First-principles data

- trigonal SrSiV2O8(10-10) surface (P-3), 9.2 Å slab: hybrid DFT (HSE06) calculated E_gap 4.58 eV